## HfZrO4 (space group Pc), C on O's site next to interstitial H, on the O site with 2 Hf + 2 Zr neighbours at a mean 2.19 Å, net spin 1 μB at charge 0 and 0 μB at charge -1, in a metastable form at charge 0
HSE06 results
remark: one charge is never the lowest (negative U); the host also self-traps holes; such energies were too low in their lab check
vertical photoluminescence energy for hole capture at charge -1: 1.44 eV
vertical photoionisation energy for hole release from charge state 0: 3.57 eV

## pristine rutile SnO2(110) after substitution of 2 F for each of 7.0 O/nm², removal of one surface atom as SnF4(g), A = 1.29 nm² per surface cell
RPBE//r2SCAN+rVV10 results
remark: not checked against measurements; a rebuilt layer, which a real surface needn't reach; an upper bound; sensitive to the slab's thickness
lowest removal energy found among the sites, with any ligands supplied by the surface: 0.75 eV

## a-ZrO2/a-SiO2 stack, O atom (bonded to 3 Zr at 1.96 to 2.18 Å; 3.3 Å from the defect's centre; 1.5 Å into the amorphous ZrO2 from the interface) at an O vacancy (charge +1; spin moment 1 μB; 2.8 Å into the amorphous ZrO2 from the interface) in a stack
PBEsol ΔSCF on HSE06 geometries results
remark: atoms' shifts narrowly missed their lab check; one small model of the interface; the mean of any spin-split line; includes a wider rearrangement of the stack; atoms move off their sites
O 1s CLS vs. mean BE inside defect-free a-ZrO2: 0.19 eV

## a vacancy of Mo beside O on Te's site in free-standing monolayer 2H-MoTe2
rev-vdW-DF2 results
remark: such values missed their lab check
(0/+) donor level above the valence band: -0.04 eV
donor ionization energy (0/+): 1.14 eV
(+1/0) charge transition level relative to the vacuum level: -5.12 eV
acceptor ionization energy (-/0): 0.72 eV
(-/0) acceptor level below the conduction band: 0.39 eV
(0/-1) charge transition level relative to the vacuum level: -4.36 eV

## m-HfO2, barium incorporated on the hafnium sublattice neighboring lithium at an interstitial site, charge -1, atom: O with 1 Li at 1.89 Å, 2 Hf at 1.95 to 2.06 Å and 1 Ba at 2.40 Å, 1.9 Å from the defect
r2SCAN results
QTAIM atomic charge of O in the ground state: -1.33 e
Bader charge difference Δq of O (defective minus pristine crystal): -0.04 e

## RuAl (space group No. 221), substitutional V on the Ru sublattice at an anti-phase boundary on (110), R = 1/2[1-11], after in-plane sliding away from the ideal structure
r2SCAN results
relaxation volume far from the fault: 3.0 Å3

## aqueous conversion of [TeO(H2PO4)2(OH)3]⁻ (octahedral, singlet, ligand bound by 2 phosphoryl O, protonated at phosphoryl O ×4) to [Te(HPO4)(H2PO4)(OH)4]⁻ (octahedral, singlet, ligand bound by 2 phosphoryl O, protonated at phosphoryl O ×3), balanced by liquid water; ligand, in any protonation state: phosphate
PBE0-D3(BJ)/SMD//B3LYP-D4 with no outer waters results
remark: not checked against measurements
ΔG°(25 °C): 6.1 kJ/mol

## hydroxylated α-Al2O3(1-102) surface with 4.1 terminal and 4.1 bridging OH groups per nm², surface O atom (bonded to H and Al, and to Si of the adsorbate; accepting an H bond from O, donating an H bond to Cl; 0.2 Å above the adsorbate-free surface's top heavy atom) beside reacted SiMe3Cl (split into C3H9Si (on O) and Cl (on Al)), at a coverage of 0.82/nm²
r2SCAN+rVV10 results
remark: other products may be lower
interatomic distance between bonded O and H atoms: 1.01 Å
interatomic distance between bonded O and Al atoms: 1.90 Å
surface–adsorbate O–Si bond length: 1.71 Å
H···acceptor distance of the hydrogen bond accepted from O: 2.25 Å
H···Cl hydrogen-bond length (as donor): 1.86 Å

## protonolysis reaction Ti(CH3O)3Br(g) + CH3OH(g) → Ti(CH3O)4(g) + HBr(g)
collision-limit rate theory on ωB97M-V//ωB97X-D3(BJ) results
remark: this method missed its lab check on rates; no saddle was found, and the real rate may be far lower; a second search found a slower path, over a saddle
base-10 logarithm of an upper limit to the limiting high-pressure rate constant k_∞ in cm³ molecule⁻¹ s⁻¹ at 100 °C: -14.8
base-10 logarithm of an upper limit to the limiting high-pressure rate constant k_∞ in cm³ molecule⁻¹ s⁻¹ at 200 °C: -13.8
base-10 logarithm of an upper limit to the limiting high-pressure rate constant k_∞ in cm³ molecule⁻¹ s⁻¹ at 300 °C: -13.2
base-10 logarithm of an upper limit to the limiting high-pressure rate constant k_∞ in cm³ molecule⁻¹ s⁻¹ at 400 °C: -12.7

## interfacial N-vacancy–F complex in the coherently strained Al0.25Ga0.75N/GaN(0001) heterostructure, 1.0 Å into the Al0.25Ga0.75N from interface 1, the Ga face, (0001), of GaN against Al0.25Ga0.75N
HISS results
remark: one site in one model; the same calculation in HSE06 missed its lab check
trap energy E_T − E_V for the +2/0 transition, with respect to the GaN valence band: 3.22 eV

## antimony in place of an tantalum atom in amorphous Ta4N5, average over sites
RPBE on r2SCAN geometries results
remark: not checked against measurements; a learned potential made the glass; other atoms move most in some hops; some hops don't start from their lowest state; sites were chosen for an easy hop of the host's atom
E_m (hop into adjacent Ta vacancy): 0.70 eV

## Pd2Si (space group P-62m), Ge migration by the vacancy mechanism, on Pd's site, paired with a vacancy of Pd, rich limits set by the pure elements or spontaneous vacancies, ignoring other compounds
PBEsol on r2SCAN geometries results
remark: the same calculation in r2SCAN missed its lab check; diffusion in real samples may be far faster
Q with thermal equilibrium vacancies (Pd-rich limit): 2.61 eV
Q with thermal equilibrium vacancies (Si-rich limit): 1.46 eV

## zinc-blende SiGe, manganese incorporated on the silicon sublattice, an ordered alloy, charge +1, spin 1, about Td symmetry, nucleus: Si with 4 Ge at 2.40 Å, 5.55 Å from the atom with the most spin, mean of 6 alike
HSE06 results
remark: may be spin-contaminated
local spin population from Voronoi analysis: -0.001 electrons

## tetragonal (P42/nmc) ZrO2:Pr with Pr at a cation-site fraction of 18.8% and compensating V_O at an O-site fraction of 4.69%, zero pressure, one Zr26Pr6O61 SQS
r2SCAN+rVV10 results
remark: the tetragonal cell is distorted, and is tetragonal only on average; nearer to cubic than to tetragonal
mean q_B(Pr): 2.23 e
mean q_B(Zr): 2.68 e
mean q_B(O): -1.36 e

## gaseous GeH2F2, name: difluorogermane
binary-encounter-Bethe (BEB) theory on G0W0 levels//ωB97X-D3(BJ) results
remark: not checked against measurements
Maxwellian electron-impact ionization rate coefficient at T_e = 2 eV: 2.6e-17 m³/s
Maxwellian electron-impact ionization rate coefficient at T_e = 3 eV: 3.9e-16 m³/s
Maxwellian electron-impact ionization rate coefficient at T_e = 5 eV: 4e-15 m³/s
Maxwellian electron-impact ionization rate coefficient at T_e = 10 eV: 2.9e-14 m³/s

## amorphous Ga-Zn oxide (Ga:Zn = 1:2), Zn atom (bonded to 4 O; to 3 O without the defect; 2.74 Å from the defect) at interstitial H (charge -1; as a hydroxyl; nearest metals Ga at 2.4 Å, Zn at 2.4 Å, Zn at 2.5 Å, Zn at 2.6 Å and Zn at 2.7 Å)
r2SCAN results
remark: such values missed their lab check; a learned potential made the glass; metals trap two of the electrons, and in HSE06 such forms are almost never as stable as charge +1
electric quadrupole interaction constant C_Q(⁶⁷Zn): -27.9 MHz
EFG asymmetry parameter η: 0.39